At the DFT (PBE) level, Hf5Zr2N7 (space group C2/m) shows an energy of formation of -1.71 eV per atom.
According to DFT (PBE), FeIr$_2$Ni (space group P4/mmm) (remark: not the ground state) has a density of 15.95 g/cm³, a mean distance to the nearest neighbour of 2.615 Å, a lattice constant a of 3.806 Å, a lattice constant c of 3.587 Å and a mean distance from the Ir site to its 12 nearest neighbours of 2.640 Å.
According to DFT (PBEsol), Sr$_2$ZrSnO$_6$ (space group I4/m) has an energy of formation of -2.89 eV per atom.
At the MACE-MPA-0 (machine-learned potential) level, NdYAu2Bi4 (space group P4mm) shows a lowest optical phonon at the zone centre (negative if imaginary) of 19.03 cm⁻¹.
According to PBE+U, SrCa2Fe2O5 (space group Immm) has a volume of 13.8 Å³ per atom.
According to optB88-vdW, NaLiTa$_2$O$_6$ (space group R32) (remark: doubtful: it includes the strain energy of another functional's geometry) has an energy of formation of -2.98 eV per atom.
At the AM05 level, Hf$_3$TiN$_4$ (space group Pm$\bar{3}$m) shows a density of states within about 0.2 eV of the Fermi level of 0.384 states/eV per atom.
According to rev-vdW-DF2, YGe$_2$InTe$_5$ (space group P3m1) has a volume of 30.1 Å³ per atom.
At the SevenNet-l3i5 (machine-learned potential) level, V4CrN5 (space group I4/m) shows a bulk modulus of 281 GPa.
At the DFT-LDA level, CrNbC (space group P2/m) shows a volume of 11.4 Å³ per atom.
According to r2SCAN meta-GGA, ZrSiC$_2$ (space group R3m) has a volume of 13.3 Å³ per atom.
At the optB88-vdW level, Cu$_3$HgC (space group Pm$\bar{3}$m) shows a density of states within about 0.2 eV of the Fermi level of 0.286 states/eV per atom.
At the LAK level, PbIn (space group R$\bar{3}$m) shows a density of states within about 0.2 eV of the Fermi level of 0.465 states/eV per atom and a mean Fermi velocity of 11.27 10⁵ m/s.
At the GFN1-xTB (tight binding) level, Ge$_5$Si$_3$ (space group P3m1) (+0.5% biaxial strain in the (0001) plane) shows a lowest optical phonon at the zone centre (negative if imaginary) of 47.74 cm⁻¹.
At the PBE0 level, inverse Heusler Mn$_2$CoAl (space group F$\bar{4}$3m) (+1.6% biaxial strain in the (001) plane) (remark: doubtful: the step to a band edge, which was taken from another method's bands, may not hold here) shows a calculated band gap of 0.39 eV.
At the DFT-LDA level, YGa$_2$AlN$_4$ (space group Pm) shows a mean electron mass of 0.23 electron masses.